DFT results

[RPBE//rev-vdW-DF2] the reaction Al(CH3)F* → Al(CH3)* + F* on Rh(100) (remark: this method puts whole depositions too far uphill): energy of reaction with all species adsorbed separately = 0.55 eV